ZrO2 covered by Hf3Al was studied in r2SCAN with HSE06 band edges (remark: a learned potential made the glass; doubtful), where its hole barrier equals 4.202 eV.
HfO2 covered by Sc3Ni was studied in r2SCAN with HSE06 band edges (remark: a learned potential made the glass; doubtful), where its hole barrier equals 4.493 eV.